Pt3Cu5 (R-3m), Ga substituting for Pt, 1 in 12 | r2SCAN meta-GGA | density of states within about 0.4 eV of the Fermi level 0.425 states/eV per atom
Ca5Ge3O (Fmmm, orthorhombic) | HSE06 hybrid DFT | density of states within about 0.4 eV of the Fermi level 0.428 states/eV per atom
TaZrS4 (P2/m), neutral Zr vacancy, 24-atom cell | DFT-LDA | density of states within about 0.4 eV of the Fermi level 0.170 states/eV per atom
Li2MgNi3H9 (P-3m1, trigonal) | DFT (PBEsol) | density of states within about 0.4 eV of the Fermi level 0.134 states/eV per atom | energy of mixing from LiNiH3 and MgNiH3 in the Pm-3m structure -22.90 meV/atom
Pt2Ni3Sn4 (P3m1, trigonal), neutral vacant Ni site (next to 2 Pt and 6 Sn), 36-atom cell | HISS | density of states within about 0.4 eV of the Fermi level 0.304 states/eV per atom
Y4Ir7Ge6 (Im-3m, cubic), neutral antisite Ge on the Ir sublattice (4-fold site), 34-atom cell | HISS | density of states within about 0.4 eV of the Fermi level 0.188 states/eV per atom
silver(I) arsenate (P-43n, cubic), Zn atom occupying an As lattice site, 1 in 4 | r2SCAN+rVV10 | density of states within about 0.4 eV of the Fermi level 0.468 states/eV per atom
Sr4Zn (Pm-3m), neutral Sr vacancy (12-fold site), 35-atom cell | BEEF-vdW | density of states within about 0.4 eV of the Fermi level 1.366 states/eV per atom
Hf2NiAsP (P63/mmc, hexagonal), Pt atom occupying a Ni lattice site, 1 in 6 | TM | density of states within about 0.4 eV of the Fermi level 0.243 states/eV per atom
Ti6AlAs2 (P-62m) | HSE06 hybrid DFT | density of states within about 0.4 eV of the Fermi level 0.328 states/eV per atom | shear modulus (Hill average) 78.82 GPa | Young's modulus (Hill average) 199.2 GPa | elastic constant C11 264.3 GPa | elastic constant C12 96.60 GPa | elastic constant C13 98.18 GPa
Y3Mn2Ge7 (P2/m), neutral Ge vacancy (site 2 of 4), 24-atom cell | DFT (PBEsol) (remark: doubtful) | density of states within about 0.4 eV of the Fermi level 0.659 states/eV per atom | spin polarisation near the Fermi level -3.97 % | net spin moment of the cell 1.571 μB | largest spin moment on one atom 2.526 μB
antiperovskite Cr3PtN, B atom occupying a N lattice site, 1 in 8 | DFT (PBEsol) | density of states within about 0.4 eV of the Fermi level 1.226 states/eV per atom | spin polarisation near the Fermi level -0.34 % | largest spin moment on one atom 0.316 μB
V5P3 (P63/mcm) | r2SCAN-L | density of states within about 0.4 eV of the Fermi level 0.882 states/eV per atom
CoPd2CuO (P4/mmm, tetragonal) | PBEsol+SOC | density of states within about 0.4 eV of the Fermi level 0.880 states/eV per atom | largest spin moment on one atom 1.259 μB | largest orbital moment on one atom, in size 0.125 μB
Rh3NiAl6 (P3m1, trigonal) | HSE06 hybrid DFT | density of states within about 0.4 eV of the Fermi level 0.382 states/eV per atom
B2 CoFe, Sc atom occupying a Co lattice site, 12.5% Sc | HSE03 | density of states within about 0.4 eV of the Fermi level 0.330 states/eV per atom | spin polarisation near the Fermi level -23.54 % | net spin moment of the cell 35.55 μB | largest spin moment on one atom 3.214 μB